Calculations on the gas-phase oxidative addition Rh(EtCp)(CO) + GeH4 → RhH(EtCp)(GeH3)(CO) with ωB97X-D3(BJ) yield a Hirshfeld charge at the Rh center of the product of 0.24 e.